* HfPt₂ScSr [I4̄m2]: MACE-MPA-0 (machine-learned potential) stiffness matrix element C44 31.44 GPa, VRH Poisson's ratio 0.325, longitudinal acoustic velocity (polycrystalline average) 3.539 km s⁻¹, S-wave velocity of the polycrystalline material 1.801 km s⁻¹, elastic-constant Debye temperature T_D 208.2 K
* AlCuNiTi [F4̄3m]: PBEsol stiffness matrix element C44 109.0 GPa, VRH Poisson's ratio 0.320, longitudinal acoustic velocity (polycrystalline average) 6.317 km s⁻¹, S-wave velocity of the polycrystalline material 3.254 km s⁻¹, elastic-constant Debye temperature T_D 464.2 K
* Cl₆CsLiTe [P312]: SevenNet-0 (machine-learned potential) stiffness matrix element C44 6.32 GPa, VRH Poisson's ratio 0.351, longitudinal acoustic velocity (polycrystalline average) 2.873 km s⁻¹, S-wave velocity of the polycrystalline material 1.376 km s⁻¹, elastic-constant Debye temperature T_D 142.3 K
* Zr4AuGaN2 [P-6m2]: PET-OMAD-S (machine-learned potential) stiffness matrix element C44 71.55 GPa, VRH Poisson's ratio 0.299, longitudinal acoustic velocity (polycrystalline average) 5.258 km s⁻¹, S-wave velocity of the polycrystalline material 2.814 km s⁻¹, elastic-constant Debye temperature T_D 372.5 K
* HfZn₈ [I4/mmm]: MACE-MPA-0 (machine-learned potential) stiffness matrix element C44 43.96 GPa, VRH Poisson's ratio 0.329
* MgAg2TiS4 [I-4]: PET-OMAD-S (machine-learned potential) stiffness matrix element C44 17.30 GPa, VRH Poisson's ratio 0.396, longitudinal acoustic velocity (polycrystalline average) 4.574 km s⁻¹, S-wave velocity of the polycrystalline material 1.902 km s⁻¹, elastic-constant Debye temperature T_D 228.8 K
* AuTiZn₂ [F4̄3m]: PBEsol stiffness matrix element C44 73.88 GPa, VRH Poisson's ratio 0.399
* O₈SiSn₆ [F4̄3m]: PBEsol stiffness matrix element C44 27.75 GPa, VRH Poisson's ratio 0.285
* CrHf₂N₄Ti [I4̄m2]: SevenNet-0 (machine-learned potential) stiffness matrix element C44 74.11 GPa, VRH Poisson's ratio 0.340, longitudinal acoustic velocity (polycrystalline average) 6.447 km s⁻¹, S-wave velocity of the polycrystalline material 3.175 km s⁻¹, elastic-constant Debye temperature T_D 483.5 K
* Bi₂GaTi₃Zr₃ [P6̄2m]: MACE-MPA-0 (machine-learned potential) stiffness matrix element C44 83.73 GPa, highest Γ-point phonon frequency of the simulation cell 236.1 cm^-1, VRH Poisson's ratio 0.273, longitudinal acoustic velocity (polycrystalline average) 4.950 km s⁻¹, S-wave velocity of the polycrystalline material 2.768 km s⁻¹, elastic-constant Debye temperature T_D 333.8 K
* Sr2SH2 [P-3m1]: WC stiffness matrix element C44 33.22 GPa, VRH Poisson's ratio 0.235, longitudinal acoustic velocity (polycrystalline average) 5.014 km s⁻¹, S-wave velocity of the polycrystalline material 2.951 km s⁻¹, elastic-constant Debye temperature T_D 356.3 K
* Ag₈Pt [I4/mmm]: PET-OMAD-S (machine-learned potential) stiffness matrix element C44 57.27 GPa, VRH Poisson's ratio 0.349, longitudinal acoustic velocity (polycrystalline average) 3.922 km s⁻¹, S-wave velocity of the polycrystalline material 1.887 km s⁻¹, elastic-constant Debye temperature T_D 248.8 K
* lithium aluminum disulfide [R3m]: r2SCAN stiffness matrix element C44 4.02 GPa, VRH Poisson's ratio 0.357
* HfLaO₆Sb [P312]: SevenNet-l3i5 (machine-learned potential) stiffness matrix element C44 51.61 GPa, VRH Poisson's ratio 0.317, longitudinal acoustic velocity (polycrystalline average) 5.384 km s⁻¹, S-wave velocity of the polycrystalline material 2.787 km s⁻¹, elastic-constant Debye temperature T_D 378.9 K
* Al₃RhS₆ [R3̄]: SevenNet-l3i5+D3(BJ) (machine-learned potential) stiffness matrix element C44 36.02 GPa, VRH Poisson's ratio 0.305, longitudinal acoustic velocity (polycrystalline average) 6.176 km s⁻¹, S-wave velocity of the polycrystalline material 3.271 km s⁻¹, elastic-constant Debye temperature T_D 424.0 K
* In₅Rh₂Zn [P4₂/m]: PET-OMAD-S (machine-learned potential) stiffness matrix element C44 52.67 GPa, VRH Poisson's ratio 0.303, longitudinal acoustic velocity (polycrystalline average) 4.207 km s⁻¹, S-wave velocity of the polycrystalline material 2.235 km s⁻¹, elastic-constant Debye temperature T_D 269.5 K